Computed values

magnesium silver scandium telluride (MgAgScTe3) (space group Cm, #8) by r²SCAN -> calculated lowest direct band-gap energy E_dir 1.680 eV